When BaMgF4 (Cmc21) is measured, the refractive index is 1.4604 (single crystal, at 1064.2 nm, middle principal value, 298 K). PBE+D3 predicts that BaMgF4 [Cmc21] (remark: of the electrons alone, at long wavelengths) has a refractive index of 1.52 and a birefringence of 0.0328.

r2SCAN with independent particles and r2SCAN's gap, at long wavelengths gives 3R-CuAlO2 (single point on the r2SCAN geometry) a refractive index of 2.30 and a birefringence of 0.371.

HSE gives mullite-type BiMn2O5 (geometry optimized at the r²SCAN+rVV10 level) (remark: on the structure from r²SCAN+rVV10, of the electrons alone, at long wavelengths) a refractive index of 2.52 and a birefringence of 0.261.

As measured, SrSO4 (Pnma) has a refractive index of 1.62 (celestite, at 589 nm) and a size of the birefringence of 0.009 (celestite, single crystal, at 589 nm). GGA-PBEsol predicts that celestine (SrSO4) [Pnma] (remark: of the electrons alone, at long wavelengths) has a refractive index of 1.69 and a birefringence of 0.0129.